Simulation summary

Compound, Case, Functional, Remark, Result
InGaZnO4 in the amorphous phase, "Zn atom (bonded to 5 O; to 6 O without the defect; 2.29 Å from the defect) at interstitial H (charge -1; as a hydroxyl; nearest metals Zn at 2.3 Å, Ga at 2.4 Å, Zn at 2.6 Å, Ga at 2.7 Å and Zn at 2.7 Å)", HSE06 on r2SCAN geometries, "such values missed their lab check; a learned potential made the glass; the structure isn't a minimum in HSE06; it may ionize in a larger cell; metals trap two of the electrons, and in HSE06 such forms are almost never as stable as charge +1; includes a lasting rearrangement of the glass; the sign means little, as η is near 1", QCC C_Q for Zn-67 -23.1 MHz
a-InGaZnO (In:Ga:Zn = 1:1:2), "Zn atom (bonded to 4 O; 2.74 Å from the defect) at an O vacancy holding one H (charge -1; as H on metal; the missing O was bonded to 2 In and 2 Zn; nearest metals Zn at 1.6 Å, In at 1.9 Å, Zn at 2.3 Å, In at 2.8 Å and Zn at 3.5 Å)", HSE06 on r2SCAN geometries, "such values missed their lab check; a learned potential made the glass; metals trap two of the electrons, and in HSE06 such forms are almost never as stable as charge +1", QCC C_Q for Zn-67 19.8 MHz
a-InGaZnO (In:Ga:Zn = 2:1:1), "Zn atom (bonded to 4 O and 1 H; to 5 O without the defect; 1.86 Å from the defect) at an O vacancy holding one H (charge +1; as H on metal; the missing O was bonded to 2 Ga and 1 Zn; nearest metals Ga at 1.8 Å, Zn at 1.9 Å, Ga at 2.6 Å, Ga at 2.7 Å and Ga at 3.7 Å)", r²SCAN, such values missed their lab check; a learned potential made the glass, QCC C_Q for Zn-67 -37.8 MHz; EFG tensor asymmetry 0.47
a-InGaZnO (In:Ga:Zn = 1:3:2), "Zn atom (bonded to 5 O; 3.61 Å from the defect) at an O vacancy (charge +2; the missing O was bonded to 2 Ga and 1 Zn; nearest metals Ga at 2.3 Å, Zn at 2.7 Å, Ga at 3.2 Å, Ga at 3.4 Å and Zn at 3.5 Å)", r²SCAN, such values missed their lab check; a learned potential made the glass, QCC C_Q for Zn-67 5.2 MHz; EFG tensor asymmetry 0.84